Simulation summary

The step along [001] on the (110) surface of Cu [Fm-3m] (unreconstructed, one layer high) was studied in RPBE on rescaled PBEsol geometries (remark: the same calculation in r2SCAN+rVV10 missed its lab check), where its step formation energy β per unit length extrapolated to infinite terrace width from 3.8–13.9 Å wide terraces equals 31.5 meV/Å.

The close-packed B-type step (triangular microfacet) on the (111) surface of Ir [Fm-3m, no. 225] (unreconstructed, monatomic height) was studied in DFT (PBEsol) (remark: the same calculation in r2SCAN+rVV10 missed its lab check), where its step formation energy β per unit length extrapolated to infinite terrace width from 5.5–14.9 Å wide terraces equals 236.2 meV/Å.

The step along [011] on the Al-ended (100) surface of NiAl [Pm-3m] (unreconstructed, one layer high) was studied in LDA on rescaled PBEsol geometries (remark: the same calculation in r2SCAN+rVV10 missed its lab check), where its step formation energy β per unit length extrapolated to infinite terrace width from 4.0–12.1 Å wide terraces equals 99.4 meV/Å.

The surface step with line direction [1-11] on the (110) plane of W [Im-3m, no. 229] (unreconstructed, monatomic height) was studied in DFT (PBEsol) (remark: the same calculation in r2SCAN+rVV10 missed its lab check), where its step formation energy β per unit length extrapolated to infinite terrace width from 6.4–14.2 Å wide terraces equals 203.3 meV/Å.

Within r²SCAN+rVV10 on rescaled PBEsol geometries, the [01-1]-oriented step edge, as found on vicinal surfaces inclined toward (111), on the (211) face of Mo [Im-3m, no. 229] (unreconstructed, monatomic height) (remark: this method missed its lab check; not converged with the slab's thickness or the k-mesh; depends on the convention for the terraces' area, here their perpendicular projection) is found to have a step formation energy β per unit length extrapolated to infinite terrace width from 6.3–14.4 Å wide terraces of 84.7 meV/Å.

The {100}-microfaceted close-packed step (A step) on the (111) surface of Al [Fm-3m, no. 225] (unreconstructed, monatomic height) was studied in LDA on rescaled PBEsol geometries (remark: the same calculation in r2SCAN+rVV10 missed its lab check; not converged with the slab's thickness or the k-mesh), where its step formation energy β per unit length extrapolated to infinite terrace width from 6.6–13.9 Å wide terraces equals 87.1 meV/Å.